Computed values

Formula; Symmetry; Theory; Bulk modulus [GPa]
Zr2Sn; P4/nmm, no. 129; MACE-MPA-0 (machine-learned potential); 92
Pd2NiAu; P4/mmm, no. 123; MACE-MPA-0 (machine-learned potential); 156
YPdBC; P4/nmm, no. 129; PET-MAD-S 1.6 (machine-learned potential); 148
YFe4As2; P42/mnm, no. 136; DFT-PBEsol; 178
CaY2O4; Cmcm, no. 63; DFT-PBEsol; 129
MgCdCuZn3O6; P3, no. 143; SevenNet-0 (machine-learned potential); 123
TiNb2Mo5; I4/mmm, no. 139; PET-MAD-S 1.6 (machine-learned potential); 158
HfTiNi8; P4/m, no. 83; DFT (r2SCAN); 203
Cu3AgZn2Sn2S8; P1; PET-OMat-S (machine-learned potential); 61
Au2SbTe; R-3m; MACE-MPA-0 (machine-learned potential); 74
K2CuIrH6; P-3m1, no. 164; DFT-PBEsol; 27
Mg4La3Ag4; Immm, no. 71; PET-OMat-S (machine-learned potential); 47
Co4PtNi; Pmm2, no. 25; DFT-PBEsol; 242
Sr2TeH2; I4/mmm; DFT-PBEsol; 39
Sr2Au3Al; Pmm2, no. 25; DFT-PBEsol; 55
Au4In5Sn3; I-42m, no. 121; DFT-PBEsol; 71